Crystal; Symmetry; Theory; Result
monoclinic B5AsN4; P21, no. 4; r2SCAN+rVV10; volume 9.7 Å³/atom
(105) tetragonal Ta5B2As surface; I4/mcm, no. 140; r2SCAN; surface energy 2.82 J/m2
half-Heusler yttrium platinum bismuthide; -; r2SCAN+D4; volume 24.9 Å³/atom
sellaite (magnesium fluoride); -; an optimally tuned hybrid (PBE-based); "calculated excess of the least direct gap over the band gap, by the optimally tuned hybrid 0.00 eV; tuned share of exact exchange at short range 48.2 %; spread of the Wannier function that it's tuned on 0.55 Å²"